Simulation summary

| Compound | Space group | Case | Functional | Remark | Result |
|---|---|---|---|---|---|
| β-Ga2O3 | - | Ba dopant on a Ga site, 4i Wyckoff site, 4 O neighbours, mean distance 1.85 Å | r²SCAN | - | barium Bader net charge at a total defect charge of +2 1.59 e; barium Bader net charge at a total defect charge of -1 1.50 e |
| ferroelectric orthorhombic ZrO2 | - | Ba dopant on a Zr site | r²SCAN | this charge state isn't settled | barium Bader net charge at a total defect charge of +4 1.59 e; barium Bader net charge at a total defect charge of +1 1.58 e; barium Bader net charge at a total defect charge of -2 1.53 e |
| wurtzite GaN | P63mc | Ba dopant on a Ga site | r²SCAN | this charge state isn't settled | barium Bader net charge at a total defect charge of +1 1.40 e |
| bixbyite In2O3 | - | Ba dopant on an In site, substitutional site 8a, coordination number 6 with O ligands, mean bond length at the site 2.18 Å | r²SCAN | - | barium Bader net charge at a total defect charge of -1 1.53 e |
| ceria (CeO2) | - | Ba dopant on a Ce site | r²SCAN | - | barium Bader net charge at a total defect charge of +2 1.59 e; barium Bader net charge at a total defect charge of 0 1.56 e; barium Bader net charge at a total defect charge of -2 1.53 e |